First-principles data

HSE06-D3(BJ)//r²SCAN+rVV10 with a ωB97M-V cluster correction gives the reaction O-H* + AlMe3 → O-AlMe2* + CH4 (first ligand exchange) on Si(111), with one OH on each top Si atom (slab area 1.15 nm² per cell) (remark: not checked against measurements) an E_ads before reaction (negative = bound) of -1.16 eV, a reaction energy with reactants and products at infinite separation of -2.41 eV and an energy of the adsorbed products relative to the separated reactants, prior to desorption of -2.20 eV.
r²SCAN+rVV10 predicts that the reaction O-H* + Ge(OMe)4 → O-Ge(OMe)3* + MeOH (first ligand exchange) on α-cristobalite SiO2(101) slab with 4.9 single Si–OH groups per square nanometer of surface (slab area 1.63 nm² per cell) (remark: not checked against measurements) has an E_ads before reaction (negative = bound) of -1.17 eV, a reaction energy with reactants and products at infinite separation of -0.77 eV, a reaction energy from separated reactants to separated products at the most favorable site found of -0.82 eV, an energy of the adsorbed products relative to the separated reactants, prior to desorption of -1.36 eV and an energy required to desorb the gaseous product of 0.59 eV.
HSE06-D3(BJ)//r²SCAN+rVV10 predicts that the reaction Sb(CH3)3(g) → Sb(CH3)2* + CH3* (dissociative adsorption; the two halves go to facing atoms of two dimer rows) at whichever two nearby dimer atoms give the lowest path (bare Ge and bare Ge) on clean Ge(001)-(2×1) (periodic surface cell, 2.56 nm²) (remark: not checked against measurements) has a reactant adsorption energy (negative if bound) of -1.74 eV, a ΔE_rxn from the separated reactants to the product of -1.92 eV and a product energy referenced to the separated reactants, at the energetically preferred site found of -2.51 eV.